Computed values

a free-standing fluorite (Fm-3m) CeO₂(111) slab with 5 cation layers (with 3 NH3 taken up on each face per 51 Å² cell) was studied in r2SCAN on r2SCAN+rVV10 geometries (remark: not checked against measurements; some molecules are loosely bound and turn easily; sensitive to the arrangement of H), where its unsigned vacuum potential jump ΔV_vac between opposite faces equals 0.01 eV.

Within LAK on r2SCAN geometries, InGaZnO₄:Y (R3m, 11.1% substitution on the Ga site, [Y] = 1.4×10²¹ cm⁻³) (crystal with Ga and Zn in separate layers, periodic array of neutral dopants, at the undoped r2SCAN lattice, no spin-orbit coupling) (remark: not checked against measurements) is found to have a doping-induced valence band edge shift (aligned at the host cores) of 0.017 eV, a valence-band-edge spectral weight after doping of 97 %, a percentage contribution of yttrium to the valence band maximum (VBM) of 0.3 %, a CBM shift upon doping, with host-core alignment of 0.130 eV, a CBM spectral weight of 93 % and a fraction of the conduction band edge state on yttrium of 1.4 %.

Within PBEsol on r2SCAN geometries, Zn diffusing by the vacancy mechanism in VN (space group P-6m2, No. 187) (on V's site, paired with a vacancy of V) (remark: not checked against measurements; a structure wasn't relaxed in its final electronic state; activation energies built on it missed their lab check) is found to have a migration energy in the (001) plane of 2.79 eV, an upper bound on the migration barrier for three-dimensional diffusion of 3.20 eV and a peak energy of the highest impurity–vacancy exchange step, measured from the most strongly bound impurity–vacancy pair of 1.12 eV.

Within rev-vdW-DF2, an ordered monolayer of the thiol C18H38S (R-SH → RS* + ½ H2, R = octadecyl) on bare Nb(110) (5.21 molecules per nm², 2 per cell) (remark: this kind of calculation missed its lab check) is found to have a film thickness from the topmost atom of the uncoated substrate to the topmost atom of the monolayer, ignoring hydrogen of 23.0 Å.

the gas-phase ion-pair formation e⁻ + VCl3(OtBu) → VCl2(OtBu)⁺ + Cl⁻ + e⁻ was studied in PBE0-D3(BJ)//ωB97X-D3(BJ) (remark: not checked against measurements), where its thermodynamic threshold (T = 0 K) equals 7.78 eV.

Within r2SCAN, Lu on Hf's site next to S on O's site in monoclinic HfO2 (space group P21/c) (in its lowest form at each charge) (remark: not checked against measurements) is found to have a lowest eigenvalue of the elastic dipole tensor in charge state +1, with the Fermi level at the VBM (positive for lattice expansion) of 12.8 eV, an intermediate principal value of the elastic dipole tensor (positive = expansive) for charge state +1, Fermi level at the VBM of 17.8 eV and a maximum eigenvalue of the elastic dipole tensor Pij for q = +1 and EF = E_VBM (positive = expansive) of 25.0 eV.

The reaction SiCl4(g) → SiCl3* + Cl* (dissociative adsorption; SiCl3 goes to the Si rest atom and Cl to the Si adatom) at an adatom and the nearest rest atom (bare Si and bare Si) on clean Si(111)-2×2 with adatoms (1.54 nm² cell) was studied in RPBE//r2SCAN+rVV10 (remark: not checked against measurements), where its E_ads before reaction (negative = bound) equals 0.24 eV and its relative energy of the product (non-interacting reactants taken as zero) equals -1.38 eV.

Within TASK, In substituting for Al near the a-Al₂O₃/a-In₃GaZn₂O₈ interface (5.3 Å into the amorphous Al2O3 from interface 1, at a site bonded to 5 O) (remark: one site in one model; shallow levels aren't counted) is found to have a charge state stable throughout the band gap of amorphous In₃GaZn₂O₈ of 0.00 e.

intralayer interstitial H in free-standing monolayer ZrSe₂ (1T phase) was studied in r2SCAN+rVV10 (remark: the same atoms are lower as another defect; such values missed their lab check), where its (1+/1−) defect level above the top of the valence band equals 0.31 eV, its (1+/1−) defect level below the bottom of the conduction band equals 0.54 eV and its (+1/-1) transition level referenced to vacuum equals -5.68 eV.

Within LAK on r2SCAN geometries, a Ga atom (bonded to 4 O at 1.79 to 1.88 Å) in amorphous oxide of Ga and Zn in the atomic ratio 2:1 (defect-free, quenched sample 7) (remark: such values missed their lab check; a learned potential made the glass) is found to have a C_Q (e²qQ/h) of ⁷¹Ga of 18.6 MHz.

The reaction La-O + HBr → La-Br + H-O of one molecule with one La-O bond in La₂Si₂O₇ (amorphous) (at one 2.46 Å bond picked as typical, with the attacked La bonded to 6 O, and the leaving O to 1 Si and 2 La at angles of 120° and 132° to the bond) was studied in rev-vdW-DF2 on r2SCAN+rVV10 geometries (remark: the same calculation in r2SCAN+rVV10 missed its lab check on reaction energies; a learned potential made the glass; other bonds change too; the search is unsure in glasses with a metal; the molecule falls apart with no barrier; includes a lasting rearrangement of the glass), where its reaction energy ΔE referenced to the isolated molecule and the bare glass, negative if favorable equals 0.23 eV.

Li replacing C in 3C-SiC (charge +1, 2 unpaired electrons, Li relaxed off the site, like an interstitial beside a vacancy, no free-carrier scattering) was studied in r2SCAN + T-matrix and Boltzmann transport (remark: this method missed its lab check on dopants that give free carriers; the defect's scattering is probably a little low; leaves out scattering by the defect's spin or reorientation; may not be converged in the phonon mesh; rough, as a distortion around the defect is nearly unstable), where its lattice thermal conductivity κL (300 K, 1e17 defects/cm³) equals 499 W m-1 K-1, its kL (300 K, defect conc. 1e18 cm⁻³) equals 456 W m-1 K-1, its lattice heat conductivity for 1 × 10¹⁹ defects per cubic centimeter at 300 K equals 298 W m-1 K-1 and its lattice thermal conductivity κL (300 K, 1e20 defects/cm³) equals 106 W m-1 K-1.

amorphous Ti₃₅Al₁₅N₅₀ with one added Na atom (relaxed from the largest voids, mean over sites) was studied in RPBE on r2SCAN geometries (remark: not checked against measurements; a learned potential made the glass; the glass settled further at some sites), where its dissolution energy relative to bulk Na equals 0.71 eV.

Within r2SCAN+rVV10, the reaction GeH2* → Ge* + H2(g) (elimination from an adsorbed fragment; the group's H leaves with one of its own H atoms) bridging neighbouring atoms of two dimers in one row (Ge and Ge) on otherwise H-saturated Ge(001)(2×1) (2.56 nm² cell) is found to have a ZPE contribution to the activation energy of -0.12 eV and a zero-point energy correction to the reaction energy to the separated products of -0.12 eV.

A hydroxyl's O at interstitial H (charge +1) in amorphous In-Ga-Zn-O (In:Ga:Zn = 4:1:1) was studied in LAK with a full core hole on r2SCAN geometries (remark: such values missed their lab check; a learned potential made the glass; some sites aren't minima in HSE06; some sites include a lasting rearrangement of the glass), where its site-averaged oxygen K-edge X-ray absorption onset for the 6 atoms bound to 2 indium and 1 zinc (taken at 0.25 Mb after 1 eV broadening and calibration to the experimental peak of ZnO) equals 533.30 eV, its photon energy at which the O K-edge absorption cross-section rises to 0.25 Mb (mean of the 11 sites where the absorber is bonded to 3 In, 1 eV broadening, calibrated on the experimental ZnO peak) equals 533.20 eV, its centre of gravity of the oxygen K-edge absorption spectrum over 528–548 eV, with 1 eV broadening and calibration to the measured peak of ZnO, averaged across 30 sites equals 539.32 eV, its normalized first moment of the O K-edge XAS over 528–548 eV (1 eV broadening, energy axis aligned to the experimental ZnO peak, lowest of 30 sites) equals 538.67 eV, its normalized first moment of the O K-edge XAS over 528–548 eV (1 eV broadening, energy axis aligned to the experimental ZnO peak, highest of 30 sites) equals 539.95 eV and its 1-sigma spread of the intensity-weighted mean energy of the O K-edge absorption over 30 sites equals 0.30 eV.

A surface O atom (bonded to 5 Mg, and to Si of the adsorbate; 0.2 Å above the adsorbate-free surface's top heavy atom) beside intact adsorbed SiH2(NHtBu)2 on clean MgO(100) surface (coverage 0.71 per nm²) was studied in r2SCAN ΔSCF on r2SCAN+rVV10 geometries (remark: its lab check passed, but had no case like this), where its binding energy Eb of the oxygen 1s level with respect to the vacuum level of the surface without adsorbates (calibrated to one measured line) equals 535.24 eV, its XPS chemical shift of O 1s from the substrate component equals 1.37 eV, its initial-state O 1s chemical shift referenced to the substrate signal equals 1.41 eV and its ΔBE_final(O 1s) vs. substrate peak equals -0.04 eV.

Within LAK on r2SCAN geometries, a Ga atom (bonded to 4 O at 1.83 to 1.88 Å) in amorphous In-Ga-Zn-O (In:Ga:Zn = 1:4:1) (defect-free, quenched sample 8) (remark: such values missed their lab check; a learned potential made the glass) is found to have a C_Q (e²qQ/h) of ⁷¹Ga of -16.6 MHz.

Within PBE0-D3(BJ)//ωB97X-D3(BJ), the reactant complex of the gas-phase protolysis ScCp2Cl + CH3OH → Sc(CH3O)Cp2 + HCl (singlet) (remark: not checked against measurements) is found to have a H(298 K) − ΣH(free reactants, 298 K) of -75.0 kJ mol⁻¹.

Within r2SCAN, an In atom (with a share of the trapped electrons; neighbours O at 2.16, 2.28, 2.37 and 2.57 Å; nearest metal Zn at 2.99 Å; 2.62 Å from the defect) at interstitial H (charge -1; as a hydroxyl; nearest metals In at 2.4 Å, In at 2.6 Å, Zn at 2.6 Å, Zn at 2.8 Å and Ga at 2.9 Å) in InGaZnO₄ (amorphous, quench rate = 270 K/ps) (remark: not checked against measurements; a learned potential made the glass; it may ionize in a larger cell; metals trap two of the electrons, and in HSE06 such forms are almost never as stable as charge +1; includes a lasting rearrangement of the glass; without the cell's charged background, about 0.2 eV higher per unit of positive charge; with the core hole its sign may differ) is found to have an initial-state indium 1s core-electron binding energy minus its mean value in the film without defects of 0.14 eV and an initial-state In 1s core-level binding energy shift relative to the same atom in the defect-free structure of 0.13 eV.

Within r2SCAN-D4//ωB97X-D3(BJ), the gas-phase dissociation BMe2(hfac) → BMe(hfac) + CH3 (hfac: hexafluoroacetylacetonato) (remark: not checked against measurements) is found to have a ΔE_diss(0 K) of 1.46 eV.

Within HSE06, near-interface O vacancy in Al₂O₃/Si(001) (5.3 Å into the amorphous Al2O3 from interface 2, the lower (001) face of Si against Al2O3, at a site bonded to 3 Al) (remark: one site in one model; a metastable level; this method missed its lab check) is found to have an energy of the +1/0 charge transition level above the valence-band maximum of silicon of 0.31 eV, an energy from the +1/0 defect level up to the conduction band minimum of silicon of 0.82 eV, a +1/0 CTL referenced to the VBM of amorphous Al₂O₃ of 3.31 eV and an E_CBM(a-Al₂O₃) − ε(+1/0) of 2.13 eV.

The etch step (*Ge)(*Si)(*SiCl)GeCl + Cl(g) → (*Ge)(*SiCl)GeCl2 + *Si• (Cl• breaking the Ge-Si back bond, from the Ge side) on Si0.5Ge0.5(100)-(2×1), with one Cl on each dimer atom (at a site where one Ge atom starts bonded to Cl at 2.16, Si at 2.41, Si at 2.47, Ge at 2.44 Å, 1.22 nm² cell) was studied in r2SCAN+rVV10 (remark: one random arrangement of the alloy; other bonds change too; the saddle may be that of another motion), where its zero-point correction to the activation barrier (from an intermediate) equals -0.02 eV.

Within CCSD(T)//ωB97X-D3(BJ), gaseous Rh(NH3) (name: amminerhodium) (remark: not checked against measurements) is found to have a VDE of the anion (dissociated into weakly bound fragments) of 1.31 eV.

Within r2SCAN on HSE06 geometries, the Hf–vacancy complex (Hf_Al–V_Al) in sapphire (Al₂O₃) (charge 0, spin 1, about C1 symmetry, nucleus: O with 4 Al at 1.85 to 2.10 Å, 5.55 Å from the atom with the most spin) is found to have a ¹⁷O quadrupole coupling constant of 3.43 MHz and a Voronoi spin population of the atom of 0.149 electrons.

Ga replacing Zr in monoclinic ZrO₂ (space group P2₁/c, No. 14) (charge +1, spin 1, about C1 symmetry) was studied in PBEsol on HSE06 geometries (remark: a lower, rearranged state exists), where its total gallium spin population equals -0.01 electrons, its total oxygen spin population equals 2.07 electrons and its total zirconium spin population equals -0.06 electrons.

A Si atom (bonded to 3 O at 1.62 to 1.65 Å and 1 Si at 2.56 Å; 1.3 Å from the defect's centre; 1.7 Å into the amorphous SiO2 from the interface) at an O vacancy (charge 0; 2.2 Å into the amorphous SiO2 from the interface) in a stack of film of SiO₂ on (001) Si₀.₅Ge₀.₅ fully strained to Si was studied in HSE06 ΔSCF (remark: atoms' shifts narrowly missed their lab check; one small model of the interface; the alloy is an ordered stand-in; the frozen core made Si's shifts 12% too large in test molecules; includes this model's interface dipole), where its shift in the silicon 2p core-electron binding energy from its mean inside the pristine Si₀.₅Ge₀.₅ equals 3.20 eV.

The ligand transfer F* + SiBr(CH3)3 → Br* + SiF(CH3)3, which hands Br to a top Ga atom (originally bonded to 3 F and 2 O) on F-terminated β-Ga₂O₃(010) (11.6 F/nm²) (1.37 nm² cell) was studied in RPBE//r2SCAN+rVV10 (remark: not checked against measurements; the ligand ends on another atom; the surface is metastable, as it has a lower form), where its ΔE_rxn (separated reactants → separated products) equals -0.69 eV and its product desorption energy equals -0.56 eV.

thermally activated (plasma-free) ALD of CoSi₂ on CoSi₂(111) with Si termination, half-cycles in the order Co₂(CO)₈, SiH₃N(CH₃)₂ (doses: 10 Pa for 2 s then 100 Pa for 10 s, with 5 s purges) was studied in a mean-field microkinetic model on rev-vdW-DF2 (worse than guessing on published processes) (remark: this model missed its lab check; growth from the precursor alone may be false; the model has no sink for the precursor's carbon, so any that stays limits growth; saturation is unsure, as dense layers rebuild the surface; self-limited growth, with solid C favoured), where its net areal density of Co atoms added per cycle at 300 °C equals 4.1 atoms/nm² and its net areal density of Si atoms added per cycle at 300 °C equals 8.0 atoms/nm².

Within HSE06, the Cd–In complex (Cd_Ga–In_Ga) in α-GaN (charge 0, spin 1/2, about Cs symmetry, nucleus: Ga with 4 N at 1.93 to 1.95 Å, 1.94 Å from the atom with the most spin) (remark: the isotropic part lacks core polarization) is found to have a principal value of A(⁶⁹Ga) closest to zero of -72.9 MHz, a ⁶⁹Ga A-tensor eigenvalue of intermediate magnitude of -74.0 MHz and a principal value of A(⁶⁹Ga) with the greatest magnitude of -76.0 MHz.

Within ωB97M(2) with measured sublimation enthalpies, the reaction Co(acac)2(g) + CH3CH(CH3)OH(g) → Co(s) + CH3C(CH3)O(g) + 4 C2H4(g) + 2 CO2(g) (acac: acetylacetonate) (remark: the same calculation in ωB97M-V missed its lab check) is found to have a reaction enthalpy ΔH at T = 298 K of 2.66 eV.

Within transition-state theory with Eckart tunneling on ωB97M-V//ωB97X-D3(BJ), Cu(acac)2 + O → Cu(CH₃C(O)CHC(CH₂)O)(acac) + OH in the gas phase (acac: acetylacetonate) (remark: not checked against measurements) is found to have a log10 of the high-pressure-limit rate constant (cm³ molecule⁻¹ s⁻¹) at 100 °C on the quartet surface of -14.2, a log10 of the high-pressure-limit rate constant (cm³ molecule⁻¹ s⁻¹) at 200 °C on the quartet surface of -13.7, a log10 of the high-pressure-limit rate constant (cm³ molecule⁻¹ s⁻¹) at 300 °C on the quartet surface of -13.4 and a log10 of the high-pressure-limit rate constant (cm³ molecule⁻¹ s⁻¹) at 400 °C on the quartet surface of -13.1.

The Zr–F complex (Zr_Si–Fᵢ) in alpha-quartz SiO₂ (space group P3₂21, No. 154) (charge 0, spin 1/2, about C1 symmetry, nucleus: Si with 4 O at 1.60 to 1.67 Å, 1.67 Å from the atom with the most spin) was studied in HSE06 (remark: the isotropic part lacks core polarization), where its smallest-magnitude principal value of the ²⁹Si hyperfine tensor equals 19.0 MHz, its median-magnitude eigenvalue of A(²⁹Si) equals 21.8 MHz and its ²⁹Si principal hyperfine coupling constant of largest magnitude equals 21.9 MHz.